DFT results

NiAl5 [C2/m], (100) surface, 20.0 Å film; MEAM (force field); surface energy γ: 0.7 J m⁻²